Simulation summary

Ge(100)-(2×1) with OH-Ge-Ge-H dimers, all oriented the same way along the row, reaction O-H* + AlMe3 → O-AlMe2* + CH4 (first ligand exchange), 1.28 nm² cell | RPBE//r²SCAN+rVV10 (remark: not checked against measurements) | precursor-state adsorption energy before reaction (negative = bound): -0.30 eV | reaction energy after desorption of the gaseous product, relative to the separated reactants: -1.71 eV | reaction energy at the most stable site found, from separated reactants to separated products: -1.81 eV | reaction energy excluding product desorption (separated reactants to adsorbed products): -1.45 eV | product desorption energy: -0.26 eV
H/Si(111) (initially one H atop each surface Si) with 0.9 × 10¹⁴ cm⁻² of the H replaced by I, recoil ejection of SiI from the surface, kick along the outward normal to the group SiI as a whole, which has 3 Si-Si bonds to the surface and whose Si lies 2.49 Å below the highest atom, 1.15 nm² cell at 0 K, one trajectory after a recoil of 30.81 eV | r²SCAN molecular dynamics | restoring force on SiI at 63.31 fs: 1.49 eV/Å | restoring force on SiI at 73 fs: 1.01 eV/Å
MoSi2 in I4/mmm, dissolved Fe, rich limits set by the pure elements or spontaneous vacancies, ignoring other compounds | PBEsol on r²SCAN geometries (remark: not checked against measurements; may not be converged with the cell's size; this route is in doubt) | activation energy for interstitial diffusion at equilibrium under Mo-rich conditions, referenced to the most stable site: 4.59 eV | activation energy for interstitial diffusion at equilibrium under Si-rich conditions, referenced to the most stable site: 6.39 eV
Mo(110), with half a layer of O in threefold hollows (2×1), then modified (added F: 7.2 per nm²), recoil ejection of MoO from the surface, kick along the outward normal to the group MoO as a whole with ligands that it shared with its neighbours, which has 10 Mo-Mo, 1 Mo-F, 1 Mo-O and 2 O-Mo bonds to the surface and whose Mo lies 1.42 Å below the highest atom, 1.12 nm² cell at 0 K, one trajectory after a recoil of 15.35 eV, the departing fragment being the kicked atoms with any ligands that hung on them, less any that have broken away | r²SCAN molecular dynamics | retarding force on the leaving fragment at 10.19 fs: 9.71 eV/Å | retarding force on the leaving fragment at 22 fs: 3.45 eV/Å | retarding force on the leaving fragment at 36.86 fs: 1.78 eV/Å | retarding force on the leaving fragment at 50.81 fs: 3.05 eV/Å | retarding force on the leaving fragment at 65.5 fs: 3.60 eV/Å | retarding force on the leaving fragment at 84.01 fs: 1.29 eV/Å
clean GaN(10-10) surface, surface Ga atom (bonded to 3 N, and to Cl of the adsorbate; 0.1 Å below the adsorbate-free surface's top heavy atom; one of 2 alike) beside intact adsorbed HfCl4, coverage 1.01 per nm² | HSE06 ΔSCF on r²SCAN+rVV10 geometries (remark: its lab check passed, but had no case like this) | Ga 2p3/2 binding energy shift relative to the substrate peak: 1.06 eV
amorphous SiO2 surface model (OH coverage = 4.1 nm⁻²), band of the O-H stretch of hydrogen-bonded OH bonded to Si (one mode per cell) at the reacting site after the step O-H* + (O)2MoCl3* → (O)3MoCl2* + HCl (earlier: MoCl5 binds at O-H and loses Cl as HCl, then the grafted group loses Cl as HCl to another O-H), 1.5 nm² cell | rev-vdW-DF2 (remark: not checked against measurements; one small patch, and a learned potential made the glass; the product may have lower forms) | IR intensity per cell with the field normal to the surface: 9.2 km/mol
α-Al2O3 in R-3c, substitutional rhenium impurity at the aluminum site (Re_Al), net spin 1 μB at charge -3 and 0 μB at charge -4 | DFT (r2SCAN) (remark: one charge is never the lowest (negative U); an unsure charge correction) | total mass-weighted distortion ΔQ (-3/-4): 5.11 amu^½ Å | largest single-atom relaxation between charge states -3 and -4: 0.57 Å
clean TiN(100) surface, W atom (in Cl4W; bonded to 4 Cl, and to N of the surface) of the adsorbed product of the step WCl5 → WCl4* + Cl*, coverage 0.86 per nm² | PBEsol ΔSCF on r²SCAN+rVV10 geometries (remark: not checked against measurements; may be in another magnetic state; the product may have lower forms; less sure for a transition metal in a compound) | work-function-corrected W 4f7/2 binding energy shift vs. W with 6 bonded F neighbours in WF6 vapour (Φ of the adsorbate-free surface added): -10.36 eV
HfZrO4 (hafnium zirconium oxide) in Pc, substitutional tungsten impurity at the hafnium site next to a vacant oxygen site (W_Hf–Va_O), polar orthorhombic phase, Hf and Zr in alternate (001) planes, charge 0, spin 1, on the O site with 2 Hf and 2 Zr at a mean 2.19 Å, about C1 symmetry, nucleus: O with 1 W at 2.07 Å, 1 Hf at 2.12 Å and 1 Zr at 2.12 Å, 2.07 Å from the atom with the most spin | DD-PBE0 on HSE06 geometries | isotropic ¹⁷O hyperfine constant A_iso: 1.81 MHz | uniaxial hyperfine constant b of the oxygen-17 nucleus (A∥ = a + 2b): 2.15 MHz | ¹⁷O quadrupolar coupling constant CQ: 2.55 MHz | Voronoi atomic spin population ρ: 0.075 electrons
Rh(acac)(CO)2* → Rh(CH3C(O)CHC(CH2)O)(CO)2* + H* on Rh(111) with an Al precoverage of 11.4 per nm², 1.57 nm² cell, acac: acetylacetonate | RPBE//rev-vdW-DF2 (remark: the surface itself rearranges; a bond is so stretched that an adsorbate may be little more than its pieces; it may split as it lands; the layer has a lower arrangement that the search missed; the search may have missed a lower arrangement of the layer; further bonds break past the saddle) | ETS − EIS, with the adsorbed reactant as initial state: 1.33 eV
Ru(0001) slab with H adatoms in threefold fcc sites at full monolayer coverage, Mo atom (in C12H31MoN4, which has no bond to the surface; bonded to 4 N) of reacted Mo(NtBu)2(NMe2)2 (turned into C12H31MoN4 (with H from the slab, with no bond to the surface)), coverage 0.63 per nm² | PBEsol ΔSCF on r²SCAN+rVV10 geometries (remark: its lab check passed, but had no case like this; its calibration, in a metal, may not carry over; other products may be lower; a charge-transfer final state, so the main line may lie higher; less sure for a transition metal in a compound) | binding energy of the Mo 3d5/2 photoemission line (zero at the Fermi level, calibrated using one measured line): 230.10 eV
Cr monomer at an A step (square microfacet) on Ir(111) | r²SCAN+rVV10 | first-neighbor distance to Ir at the foot of the step: 2.53 Å | Bader charge at the step's foot: 0.95 e | Hirshfeld spin moment, absolute value, at the step's foot: 3.50 Bohr magnetons
1.4×10²¹ cm⁻³ Si-doped GaAlAs2 (P-4m2 host, Al-site dopant fraction 12.5%), ordered alloy, periodic array of neutral dopants, at the undoped r2SCAN lattice, no spin-orbit coupling | TASK on r²SCAN geometries (remark: the same calculation in HSE06 missed its lab check; the sampled k-points may miss some valleys) | EF − E_VBM: 2.492 eV | electron optical effective mass: 0.387 mₑ | bare plasma energy: 2.21 eV
a-HfO2 surface with an areal OH density of 6.7 × 10¹⁴ cm⁻², reaction O-TiCl3* + H2O → O-TiCl2(OH)* + HCl (co-reactant's ligand exchange; following O-H* + TiCl4 → O-TiCl3* + HCl; the grafted Ti is bonded to one O and one OH of the surface), 1.19 nm² cell | RPBE//r²SCAN+rVV10 (remark: r2SCAN+rVV10 missed its lab check on barriers; one patch of a glass that a learned potential made) | transition-state energy above the adsorbed reactants: 0.40 eV | transition state energy ETS referenced to the non-interacting reactants: 0.21 eV | backward activation energy from the adsorbed product complex: 0.22 eV | overall barrier Eb (biggest climb from any state to a downstream state, up to and including desorption): 0.40 eV
hydroxylated w-ZnO(0001) with a bridging OH coverage of 5.6 nm⁻², C atom (in C5H13InNO; bonded to 3 H and N; one of 2 alike) of the adsorbed product of the step O-InMe(dmp)* + H2O → O-In(OH)(dmp)* + CH4 (earlier: InMe2(dmp) binds at O-H and loses Me as CH4; dmp = 3-dimethylaminopropyl), coverage 0.92 per nm² | PBEsol ΔSCF on r²SCAN+rVV10 geometries (remark: not checked against measurements; the slab has an unscreened polarization field; the product may have lower forms) | core-level C 1s binding-energy shift (relative to C bonded to 3 H and N in gaseous InMe2(dmp)): -2.37 eV
inward hydrogen diffusion at ZrSi2(021) (Si-terminated), axes c < a < b, the most weakly bound atom of an adsorbed layer of 9.8 H atoms/nm² (6 per cell), with the others left on the surface, from its most stable site up to 2.58 Å deep to that 2.58 to 5.16 Å deep, no tunneling | BEEF-vdW + harmonic transition-state theory on rescaled rev-vdW-DF2 geometries and vibrations (remark: not checked against measurements) | rate constant at 200 °C expressed as log₁₀(k/s⁻¹): 9.5 | rate constant at 300 °C expressed as log₁₀(k/s⁻¹): 10.2 | rate constant at 400 °C expressed as log₁₀(k/s⁻¹): 10.6
barium and tantalum co-doped ZrO2, antipolar orthorhombic phase (Pbca), at 6.25% and 12.5% of cation sites, respectively, stress-free, one quasi-random Zr26Ta4Ba2O64 cell | DFT (PBEsol) (remark: not checked against measurements) | shortest cell edge in the pseudocubic setting: 5.053 Å | bpc (apc ≤ bpc ≤ cpc): 5.101 Å | longest edge of the pseudocubic cell: 5.276 Å
bixbyite In2O3 in Ia-3, Ir on In's site, charge +1, spin 1/2, on the In site with 6 O at a mean 2.18 Å, about Ci symmetry, nucleus: In with 6 O at 2.13 to 2.26 Å, 3.35 Å from the atom with the most spin, mean of 2 alike | PBEsol on HSE06 geometries | indium-115 quadrupole coupling constant eQV_zz/h: 150 MHz | Voronoi atomic spin population ρ: -0.001 electrons
zincblende ZnS in F-43m, substitutional arsenic impurity at the zinc site (As_Zn) | r²SCAN with HSE06 band edges (remark: a charge may not be stable) | highest stable charge q: 3 e
MgF2(110) surface, reaction MgI2* → Mg vacancy + MgI2(g) at a top Mg atom (originally bonded to 5 F), 1.58 nm² cell | RPBE//r²SCAN+rVV10 (remark: not checked against measurements; a state may be metastable) | E_des(etch product): 1.39 eV
single Al adatom on 1.5% biaxially tensile-strained Cu(100) | r²SCAN+rVV10 | adatom–Cu bond length (shortest) at the lowest-barrier diffusion transition state: 2.34 Å | elevation above the unadsorbed surface's outermost atom at the activated state of the easiest hop: 1.89 Å | net atomic charge from Bader analysis at the saddle of the easiest hop: 0.79 e | magnitude of the adatom's Hirshfeld spin moment at the transition state of the lowest-barrier hop: 0.00 Bohr magnetons
reaction SiH2I2* → SiH2I* + I* on Si-terminated IrSi(011) (axes b < a < c) precovered with 2.5 CH2CHCH2 per nm², 1.57 nm² cell | harmonic transition-state theory on rev-vdW-DF2 (remark: this method missed its lab check on clean surfaces' barriers; any barrier to entering the layer is left out; the saddle is mainly another motion than the bond's breaking) | log10(reaction probability per collision from the gas) at 300 °C, site blocking by the layer ignored: -6.7
Si dangling bond plus S, back-bonded to two Si and one O, near the interface of a HfO2/SiO2 stack on Si(001), 0.5 Å into the Si from interface 4, the lower (001) face of Si against SiO2 | HISS (remark: one site in one model; the site was built around H, so may be tight; a lower structure may be missing; its depth differs with its charge; not checked against measurements) | E_bind of S (isolated-atom reference, positive = stable against loss of the atom), same charge -1 with and without the atom: 4.73 eV | binding energy relative to an isolated S atom with the Fermi level at Si midgap (positive = bound): 3.98 eV | energy gained on binding a free sulfur atom when the Fermi level lies at the conduction band minimum of silicon: 4.68 eV
wurtzite CdSe, substitutional tungsten impurity at the cadmium site (W_Cd) | hybrid DFT (HSE06) (remark: unreliable, as a larger cell changes the relaxation energy greatly) | relaxation energy for hole capture in charge state +1: 0.39 eV
reaction Sc(acac)3* → Sc(CH3C(O)CHC(CH2)O)(acac)2* + H* on Al/Sc-terminated Al3Sc(111) precovered with 15.3 Al per nm², 2.03 nm² cell, acac: acetylacetonate | harmonic transition-state theory on optB88-vdW//rev-vdW-DF2 (remark: the same calculation in rev-vdW-DF2 missed its lab check on clean surfaces' barriers; the surface itself rearranges; the layer rearranges into a higher form than its reference, and a lower one may exist; may be too fast, as any rise to the separated fragments isn't counted) | log10 of the reaction probability per gas-surface collision at 300 °C: 0.0
beta-Ga2O3 in C2/m, Ca on Ga's site next to Fe on Ga's site, charge +1, spin 3/2, on the Ga site with 6 O at a mean 2.00 Å and the Ga site with 6 O at a mean 2.00 Å, about C1 symmetry, nucleus: O with 1 Fe at 1.91 Å, 2 Ga at 1.91 to 2.08 Å and 1 Ca at 2.35 Å, 1.91 Å from the atom with the most spin | hybrid DFT (HSE06) (remark: the ground state is unsure) | oxygen-17 hyperfine interaction tensor eigenvalue closest to zero: 4.52 MHz | intermediate-magnitude principal value of the ¹⁷O hyperfine tensor: -5.74 MHz | ¹⁷O principal hyperfine coupling constant (largest in magnitude): -11.6 MHz | core contribution to the ¹⁷O Fermi contact term: 0.20 MHz
layered hexagonal (held flat) Zn0.67Mg0.33O with Al on 4.17% of the cation sites and compensating vacancies on 2.08% of the cation sites, stress-free, one quasi-random Zn29Mg16Al2O48 cell | DFT (r2SCAN) (remark: not checked against measurements) | energy relative to the wurtzite-type (B4) structure: 38.1 meV per formula unit
amorphous In-Ga-Zn-O (In:Ga:Zn = 1:2:1), Ga atom (bonded to 4 O; 3.21 Å from the defect) at an O vacancy holding two H (charge +2; as one H on metal and a hydroxyl; the missing O was bonded to 2 In, 1 Ga and 1 Zn; nearest metals Zn at 2.0 Å, In at 2.2 Å, In at 2.3 Å, Ga at 2.5 Å and In at 3.4 Å) | DFT (r2SCAN) (remark: such values missed their lab check; a learned potential made the glass) | C_Q(⁷¹Ga): 13.7 MHz | quadrupole asymmetry parameter η: 0.46
amorphous In-Ga-Zn-O (In:Ga:Zn = 1:3:6), Zn atom (bonded to 4 O; 3.70 Å from the defect) at interstitial H (charge +1; as a hydroxyl; nearest metals Ga at 2.5 Å, Zn at 2.6 Å, In at 3.0 Å, Zn at 3.0 Å and Zn at 3.1 Å) | DFT (r2SCAN) (remark: such values missed their lab check; a learned potential made the glass) | ⁶⁷Zn quadrupole coupling constant (C_Q): 16.7 MHz | quadrupole asymmetry parameter η: 0.72
F at the Σ3 (112)[1-10] symmetric tilt grain boundary (coherent twin) in bcc W, substituting for W, 2.71 solute atoms per nm² | LAK + Landauer transport (remark: the same calculation in r2SCAN missed its lab check on pure metals' clean boundaries; may not be converged) | solute-induced increase in specific grain boundary resistance: 0.59 fΩ m² | AR: 1.69 fΩ m² | mean electron reflectance: 55.3 % | Landauer conductance per unit area: 0.3266 ×10¹⁵ S/m²
amorphous Si2N2O with surface densities of 1.7 NH2, 3.4 OH and 3.4 NH per nm², C atom (in C2HF3O2; bonded to 3 F and C) of reacted CF3COOH (inserted into a surface Si-N bond), coverage 0.85 per nm² | r²SCAN ΔSCF on r²SCAN+rVV10 geometries (remark: its lab check passed, but had no case like this; one small patch, and a learned potential made the glass; the surface is metastable, as it has a lower form; other products may be lower) | C 1s BE (vs. E_vac of the adsorbate-free surface, one-point calibration to experiment): 297.25 eV
transfer of the cyclic ligand from Mo(cyclo[CCHCHCHCH])* to the Si-terminated Mo5Si3(110) surface, leaving a bare Mo adatom | harmonic transition-state theory on rev-vdW-DF2 (remark: this method missed its lab check on barriers; a much lower path may exist; DFT didn't follow the whole path) | log10 of the forward rate coefficient in s⁻¹ at 200 °C: -15.1 | log10 of the forward rate coefficient in s⁻¹ at 300 °C: -10.2 | log10 of the forward rate coefficient in s⁻¹ at 400 °C: -6.8 | log10(k_rev/s⁻¹) at 300 °C, per site at unit coverages: 4.3